K3MnCl5 [I4/mcm] by r²SCAN+U+rVV10 => hull distance 40 meV atom⁻¹, ρ 2.37 g/cc
orthorhombic NaOPaS2 [Cmcm, no. 63] by r2SCAN meta-GGA => hull distance 28 meV atom⁻¹, cohesive energy E_c 5.54 eV/atom, ρ 5.56 g/cc, E_form (SOC) -2.313 eV/atom